First-principles data

Task: estimate the v2-sregTM result for the Ni-Cu compound NiCu3 in I4/mmm.
Answer: theoretical band-gap energy 0.00 eV
As measured, Cu0.75Ni0.25 (alloy, Fm-3m) has a band gap of 0 eV (metallic, no gap).

Task: estimate the SevenNet-0 (machine-learned potential) result for the barium strontium copper silicide BaSrCu6Si2 in P2_1/m (superlattice with a 2 + 2 repeat).
Answer: Hill-averaged shear modulus GH 24.37 GPa, Young's modulus E in the Hill approximation 64.72 GPa, Poisson's ratio (Hill) 0.328, isotropic aggregate VP 4.003 km s⁻¹, polycrystalline shear wave velocity 2.026 km s⁻¹ and θD from the mean sound velocity 255.5 K